Simulation summary

Crystal	Symmetry	Functional	r2SCAN mean effective mass m* of the heavier carrier type [m₀]
K$_{2}$ZnSbCl	P6$_{3}$/mmc, No. 194	a calculation of effective masses (r2SCAN on HSE06's structure, without spin-orbit coupling)	0.41
Mg$_{4}$ScPS$_{4}$	Cmmm, No. 65	a calculation of effective masses (r2SCAN on HSE06's structure, without spin-orbit coupling)	0.29